With r2SCAN+rVV10, we obtain for the removal of one surface atom as CF(g) on diamond(111), with one H on each top C atom, after replacing 13.7 H per nm² by F (surface area of 0.88 nm² per cell) (remark: not checked against measurements; an upper bound) a lowest-energy removal cost among the sites examined, any ligands taken off the surface of 9.38 eV.

With ωB97M-V//r2SCAN+rVV10, we obtain for a neutral P atom on N's site in H-covered GaN(0001)-2×2 with N adatoms (1.05 nm² cell) (remark: r2SCAN+rVV10 missed its lab check) an energy of segregation from the sixth atomic layer into an adatom's place, negative when favourable of -2.46 eV, a segregation energy from the sixth atomic layer to the second atomic layer, negative if favourable of -3.31 eV and an E(layer 4) − E(layer 6) of -0.26 eV.

With DD-r2SCAN, we obtain for a vacancy of O next to a vacancy of O in HfZrO4 [Pc] (on the O site with 2 Hf + 2 Zr neighbours at a mean 2.19 Å and the O site with 2 Hf + 2 Zr neighbours at a mean 2.19 Å, net spin 1 μB at charge -1 and 0 μB at charge -2, in a metastable form at charge -2) (remark: one charge is never the lowest (negative U); the host also self-traps holes; such values missed their lab check) an emission linewidth at 0 K for hole capture by the -2 charge state of 0.43 eV.

With HSE06, we obtain for an O atom (bonded to 1 Si at 1.69 Å and 2 Hf at 2.17 to 2.24 Å; 2.1 Å from the defect's centre; 0.3 Å into the amorphous SiO2 from the SiO2/HfO2 interface nearest the channel's upper face) at an O vacancy (charge +2; 1.5 Å into the amorphous HfO2 from the SiO2/HfO2 interface nearest the channel's upper face) in a stack of HfO2/SiO2 on Si(110) (remark: one small model of the interface) an oxygen partial atomic charge (IAO scheme, ground state) of -0.87 e.